At the PBE+D3(BJ) level, P incorporated on the S sublattice (P_{S}) in WTaSSe3 (P3m1, trigonal) (substitution level 1/4) shows a lattice constant a of 3.326 Å, a lattice constant c of 12.49 Å, a mean distance from the doped site to its 3 nearest neighbours of 2.442 Å and a change in volume per atom of -0.012 %. According to GGA-PBEsol, MgZnW2O8 (P2) has a lattice constant a of 4.683 Å, a lattice constant b of 5.698 Å, a lattice constant c of 4.930 Å, a density of 7.389 g/cm³, a mean distance to the nearest neighbour of 1.881 Å and a mean distance from Zn to its 6 nearest neighbours of 2.099 Å. At the GGA-PBEsol level, N incorporated on the Se sublattice (N_{Se}) in wurtzite zinc(II) selenide (substitution level 1/18) shows a lattice constant a of 3.923 Å, a lattice constant c of 6.455 Å, a mean distance from the doped site to its 4 nearest neighbours of 1.951 Å and a change in volume per atom of -3.603 %. According to GGA-PBE, As incorporated on the Se sublattice (As_{Se}) in lanthanum copper oxyselenide (P4/nmm, tetragonal) (substitution level 1/8) has a lattice constant a of 4.073 Å, a lattice constant c of 8.882 Å, a mean distance from the doped site to its 4 nearest neighbours of 2.435 Å and a change in volume per atom of 0.233 %.